[MACE-MPA-0 (machine-learned potential)] Y3Ni2Si2 (space group Immm), (100) surface, 8.0 Å film: surface energy = 1.4 J m⁻²
[PET-OMat-S (machine-learned potential)] MoPAs (space group C2/m), (110) surface, 11.8 Å film: surface energy = 1.2 J m⁻²
[r2SCAN+D3(BJ)-ATM] alpha2-Ti3Al, (10-11) slab, 10.1 Å slab: surface energy = 2.5 J m⁻²
[BEEF-vdW] ordered AlP0.5Sb0.5 (space group R3m), (11-20) slab, 6.2 Å slab (remark: doubtful: it includes the strain energy of another functional's geometry): surface energy = 0.7 J m⁻²
[DFT-r2SCAN] Li-Ni-In compound Li2NiIn (space group F-43m), (110) slab, 8.7 Å slab: surface energy = 1.0 J m⁻²
[DFT-PBEsol] Ni-Al compound Ni7Al (space group I4/mmm), (100) slab, 3.5 Å slab: surface energy = 2.6 J m⁻²
[DFT-HSE06] LiUN2 (space group I41/amd), (001) surface, 5.5 Å film (remark: doubtful: it includes the strain energy of another functional's geometry): surface energy = 0.7 J m⁻²
[DFT-PBEsol] LiVSe2 (space group R3m), (11-20) surface, 6.7 Å film: surface energy = 1.0 J m⁻²
[DFT-PBEsol] Gd2CCl (space group R-3m), (11-20) slab, 3.6 Å slab: surface energy = 1.1 J m⁻²
[DFT-HSE06] Ca2FeN2 (space group C2/m), (001) surface, 11.2 Å film (remark: not the ground state; doubtful: it includes the strain energy of another functional's geometry): surface energy = 1.3 J m⁻²
[DFT-r2SCAN] InAlO3 (space group Pnma), (100) surface, 10.5 Å film: surface energy = 1.6 J m⁻²
[CHGNet 0.3.0+D3(BJ) (machine-learned potential)] CsIF (space group I4/mmm), (001) slab, 10.5 Å slab: surface energy = 0.4 J m⁻²
[DFT-HSE06] scandium iridium boride Sc2Ir6B (space group Fm-3m), (111) slab, 9.2 Å slab (remark: doubtful: it includes the strain energy of another functional's geometry): surface energy = 2.7 J m⁻²
[AM05] magnesium copper aluminum germanide Mg3CuAl3Ge2 (space group P-62m), (10-10) slab, 17.4 Å slab (remark: doubtful: it includes the strain energy of another functional's geometry): surface energy = 0.9 J m⁻²
[DFT-r2SCAN] ordered Mg0.5Zn0.5S (space group Pmn21), (100) slab, 11.7 Å slab: surface energy = 0.5 J m⁻²
[DFT-r2SCAN] zirconium tantalum aluminum carbide ZrTaAlC (space group P63mc), (10-10) slab, 10.9 Å slab: surface energy = 2.7 J m⁻²
[r2SCAN+SOC] tantalum sulfide Ta2S3 (space group P21/m), (110) slab, 8.6 Å slab (remark: doubtful: it includes the strain energy of another functional's geometry): surface energy = 1.5 J m⁻²
[WC] Ba2H3I (space group P-3m1), (11-20) slab, 8.9 Å slab (remark: doubtful: it includes the strain energy of another functional's geometry): surface energy = 0.4 J m⁻²
[DFT-PBEsol] titanium manganese rhodium germanide TiMnRhGe (space group F-43m), (110) slab, 8.4 Å slab: surface energy = 2.2 J m⁻²
[DFT-PBEsol] Sr-Zn-Ga compound SrZnGa2 (space group Cmcm), (001) slab, 13.4 Å slab: surface energy = 0.5 J m⁻²
[DFT-r2SCAN] Y-Ir-Ni compound Y2IrNi (space group Amm2), (010) slab, 3.9 Å slab: surface energy = 1.3 J m⁻²
[DFT-HSE06] V-Rh-Ga compound VRh2Ga (space group P4/mmm), (110) slab, 7.9 Å slab (remark: doubtful: it includes the strain energy of another functional's geometry): surface energy = 2.1 J m⁻²
[PBEsol+D3] LuCu2Si2 (space group I4/mmm), (100) surface, 7.7 Å film (remark: doubtful: it includes the strain energy of another functional's geometry): surface energy = 2.3 J m⁻²
[DFT-HSE06] CaAg3In (space group I4mm), (100) surface, 8.2 Å film (remark: doubtful: it includes the strain energy of another functional's geometry): surface energy = 0.7 J m⁻²
[SevenNet-l3i5 (machine-learned potential)] thorium sulfide ThS2 (space group Fm-3m), (110) slab, 11.7 Å slab: surface energy = 0.5 J m⁻²
[DFT-r2SCAN] Co-Pt-Cu compound Co2Pt2Cu (space group Imm2), (110) slab, 4.3 Å slab: surface energy = 1.7 J m⁻²
[PET-OMAD-S (machine-learned potential)] Zr-Ir-Pt-Zn compound ZrIrPtZn (space group I-4m2), (100) slab, 8.2 Å slab: surface energy = 2.1 J m⁻²
[BEEF-vdW] silver selenide Ag5Se4 (space group I4/m), (101) slab, 11.8 Å slab (remark: doubtful: it includes the strain energy of another functional's geometry): surface energy = 0.1 J m⁻²
[r2SCAN+D3(BJ)-ATM+SOC] TaMo5 (space group P-3m1), (10-10) surface, 3.9 Å film (remark: doubtful: it includes the strain energy of another functional's geometry): surface energy = 3.4 J m⁻²
[EAM (force field)] Ta-W-Al compound Ta6W5Al (space group Immm), (001) slab, 6.8 Å slab: surface energy = 2.3 J m⁻²
[WC] Sc-Pd-Al compound Sc5Pd4Al (space group P4/mmm), (101) slab, 9.7 Å slab (remark: doubtful: it includes the strain energy of another functional's geometry): surface energy = 1.8 J m⁻²
[DFT-HSE06] Mg-Sc-Zr compound Mg2Sc2Zr (space group I4/mmm), (001) slab, 11.0 Å slab (remark: doubtful: it includes the strain energy of another functional's geometry): surface energy = 0.7 J m⁻²